First-principles data

At the HISS level, the neutral Sb vacancy in a sheet of TiSbSe₄ (cell size N_atoms = 36) shows a work function of 5.8 eV.
According to hybrid DFT (HSE06), the (110) surface plane of tetragonal Fe₄CoAl (P4/mmm) (d_slab = 7.9 Å) has a work function of 4.7 eV.
At the DFT (r2SCAN) level, the (101) surface plane of tetragonal Sr₃Ti₂O₆ (I4/mmm) (d_slab = 11.5 Å) shows a work function of 1.7 eV.
According to MS1, a (0001) film of Ru2Co5 (about 14 Å thick ({111} on the underlying cubic axes)) has a work function of 5.4 eV.
At the DFT-PBEsol level, the (110) surface of Fe5Sb4 (I4/m) (13.1 Å film) shows a work function of 4.5 eV.
At the hybrid DFT (HSE06) level, a Te dopant on a Br site in a sheet of LuOBr (Te doping level: 25%) (remark: doubtful) shows a work function of 6.2 eV.
At the WC level, the (100) surface plane of monoclinic Au₂Pd₃Sn₂ (C2/m) (d_slab = 9.0 Å) shows a work function of 4.7 eV.
According to DFT (LDA), the (112̄0) surface plane of hexagonal ScAl₂ (P6/mmm) (d_slab = 11.1 Å) has a work function of 4.1 eV.
According to hybrid DFT (HSE06), the (100) surface of Hf2Ni2Zn3 (C2/m) (12.3 Å film) has a work function of 3.7 eV.
At the DFT (r2SCAN) level, the (110) surface plane of tetragonal Mn₄FePtNi₄ (P4mm) (d_slab = 8.2 Å) shows a work function of 4.5 eV.
According to DFT (LDA), the (110) surface plane of cubic Y₂CoZn (Fm3̄m) (d_slab = 7.2 Å) has a work function of 3.5 eV.
According to rVV10, a (100)-cut slab of Au₂InSn (~8 Å thick ({11-20} of the parent hexagonal lattice), outermost In replaced by Bi) has a work function of 4.5 eV.
According to DFT-PBEsol, the (001) surface plane of tetragonal Nb₂Mo (I4/mmm) (d_slab = 19.4 Å) has a work function of 3.9 eV.
According to HSE12s, the (010) surface of Cu2GeTe3 (Imm2) (12.6 Å film) has a work function of 4.8 eV.
According to vdW-DF2, the (101) surface plane of tetragonal TiAu₂ (I4/mmm) (d_slab = 15.8 Å) has a work function of 4.7 eV.
At the r2SCAN+rVV10 level, the (100) surface plane of tetragonal BaNi₂Ga₂ (I4/mmm) (d_slab = 8.3 Å) shows a work function of 3.3 eV.
At the hybrid DFT (HSE06) level, the (100) surface plane of monoclinic RuO₂ (C2/m) (d_slab = 6.9 Å) shows a work function of 5.9 eV. Experimentally, RuO2 (tetragonal, P42/mnm) has a work function of 5.2 eV.
According to hybrid DFT (HSE06), the (11-20) surface of LaZnAsN (P63mc) (10.0 Å film) has a work function of 4.3 eV.
At the DFT-PBEsol level, the (100) surface plane of orthorhombic Ca₂Pd₂Ag (Immm) (d_slab = 8.9 Å) shows a work function of 3.4 eV.
According to DFT (r2SCAN), the (112̄0) surface plane of trigonal Ti₂CoNi₂Si₄ (P3m1) (d_slab = 3.8 Å) has a work function of 4.3 eV.
At the PBEsol+D3(BJ) level, a (0001)-cut slab of AsTe₂ (ca. 11 Å thick) shows a work function of 5.1 eV.
According to DFT (LDA), the (101̄0) surface plane of trigonal In₂AlN₃ (P3̄m1) (d_slab = 8.2 Å) has a work function of 5.3 eV.
At the hybrid DFT (HSE06) level, the (101̄1) surface plane of hexagonal Co (P6/mmm) (d_slab = 9.8 Å) shows a work function of 4.5 eV. In experiments on Co (hcp, P63/mmc), the work function is 5 eV.
At the BLYP level, the (100) surface plane of orthorhombic La₂AgCu (Pmn2₁) (d_slab = 4.7 Å) shows a work function of 2.0 eV.
According to r2SCAN+D3(BJ)-ATM, a free-standing 2D crystal of monoclinic Ta₂Te₃ (C2/m) (thickness of 2 layers) has a work function of 4.8 eV.
According to DFT (r2SCAN), the (101) surface of Fe5Co3Pt2 (P4/mmm) (10.8 Å film) has a work function of 4.2 eV.
According to hybrid DFT (HSE06), the (112̄0) surface plane of trigonal RuCoCu₂Al₆ (P3m1) (d_slab = 8.2 Å) has a work function of 4.6 eV.
At the DFT (r2SCAN) level, the (101) surface of Ti3CoPd2 (P4/mmm) (10.8 Å film) (remark: doubtful) shows a work function of 3.8 eV.
At the r2SCAN+SOC level, the (001) surface plane of orthorhombic Sr₃MgIn (Cmcm) (d_slab = 11.5 Å) shows a work function of 2.8 eV.
At the DFT-PBEsol level, a Sb dopant on a S site in a sheet of SnS₂ (substitution level 1/24) (remark: doubtful) shows a work function of 5.9 eV.
At the DFT-PBEsol level, the (110) surface plane of cubic MoFe₂Al (Fm3̄m) (d_slab = 4.1 Å) (remark: not the ground state) shows a work function of 4.8 eV.
According to DFT (LDA), the (0001) surface plane of rhombohedral Cu₂Sn₃ (R3̄c) (d_slab = 10.5 Å) has a work function of 4.5 eV.